{"formula": "NOSbTh2(100)", "sg": "No. 119", "case": "6.0 Å film", "xc": "PBEsol", "surface energy [J m⁻²]": 1.42}
{"formula": "KO2Tl(11-20)", "sg": "No. 166", "case": "6.9 Å film", "xc": "LDA", "remark": "doubtful: it includes the strain energy of another functional's geometry", "surface energy [J m⁻²]": 0.82}